DFT results

* ZrCp(NMe2)3 adsorbed on α-cristobalite SiO2(101) with 4.9 F per nm², 0.61 intact molecules per nm²: RPBE-D3//r²SCAN+rVV10 (remark: not checked against measurements; at best metastable, as a reacted form is lower in r2SCAN+rVV10) adsorption energy E_ads (negative = exothermic) -0.58 eV